Computed values

1. Ba2BiSbO6 in R-3: rev-vdW-DF2 (remark: doubtful: it includes the strain energy of another functional's geometry) enthalpy of mixing ΔH_mix from the R3̄ end members BaBiO₃ and BaSbO₃ -121.9 meV atom⁻¹